Calculated properties

With r²SCAN on r²SCAN+rVV10 geometries, we obtain for an N atom (in a molecule with no bond to the surface; bonded to 2 C and Hf; one of 3 alike) of intact adsorbed HfCp(NMe2)3 on clean MgO(100) surface (adsorption density 0.71 nm⁻²) an atoms-in-molecules (AIM) charge on N in the ground state of -1.31 e, an atoms-in-molecules (AIM) charge on N with the core vacancy present and its charge counted of -1.21 e, a core-hole-induced increase in the adsorbate's Bader electron count (overestimates CT) of 0.11 and a CLS_max − CLS_min for N 1s over like atoms (initial state) of 0.11 eV.